DFT results

Crystal, Space group, System, Method, Remark, Result, expt.
Cs2Ca2SbBi, "P4mm, No. 99", -, HSE06, -, formation enthalpy -0.89 eV/atom, -
GeTiO4, "Pmc21, No. 26", -, r2SCAN, without LO-TO splitting, highest optical phonon frequency at Γ 904 1/cm, -
ZnIn2GeN4, "I-42m, No. 121", -, PBEsol, -, formation enthalpy -0.11 eV/atom, -
MgCd5Te6 (magnesium cadmium telluride), "C222, No. 21", shear strain of +4.5% between the [010] and [001] directions, HSE06, -, mean nearest-neighbour distance 2.818 Å; minimum first-shell coordination distance d_min of Cd 2.831 Å; longest Cd bond length in the first coordination shell 2.854 Å, -
K3VO4, Imm2, -, SG4, -, theoretical band gap Eg 3.33 eV, -
Cu4Ag4Ge (copper silver germanide), "I4/mmm, No. 139", -, HSE06, -, formation enthalpy 0.11 eV/atom, -
Ca2Pd3As (calcium palladium arsenide), "R-3m, No. 166", -, HSE06, -, formation enthalpy -0.89 eV/atom, -
18R-ZnS, -, -, HSE12, -, theoretical lowest direct band-gap energy E_dir 3.765 eV, "ZnS (sphalerite, F-43m): band gap = 3.6 eV"
TiCoGe, P-62m, +3.6% biaxial strain in the (0001) plane, HSE06, doubtful, atomic volume 13.7 Å³/atom, -
Mg2ScNbO6 (magnesium scandium niobium oxide), "Fm-3m, No. 225", -, PBEsol, without LO-TO splitting, highest optical phonon frequency at Γ 926 1/cm, -
BeAg2GeS4, "I-42m, No. 121", -, LDA, -, softest optical mode frequency at q = 0 (negative if unstable) 56.20 1/cm, -
ZrNbF6 (zirconium niobium fluoride), "Fm-3m, No. 225", -, r2SCAN, "doubtful: the cells may be in different spin or electronic states, so their differences needn't come from the stated change", softest optical mode frequency at q = 0 (negative if unstable) 71.79 1/cm, -
Ti3Te (titanium telluride), "Pm-3n, No. 223", -, HSEsol, -, theoretical band gap Eg 0.00 eV, -
CaO3, Aea2, +1% biaxial strain in the (001) plane, HSE06, -, theoretical band gap Eg 4.65 eV, -
Mg3Te2S, "Cc, No. 9", "+1.5% biaxial strain parallel to (001), zero out-of-plane strain", PBEsol, -, softest optical mode frequency at q = 0 (negative if unstable) 44.66 1/cm; one-third of the trace of the high-frequency dielectric tensor 5.298; directionally averaged long-wavelength refractive index 2.302, -
IrIn6, P4/mmm, at 2 GPa, r2SCAN, -, atomic volume 23.3 Å³/atom, -